Cu₂InBSe₄ (I-4) / r2SCANh / net magnetic moment μ 0.0 Bohr magnetons per atom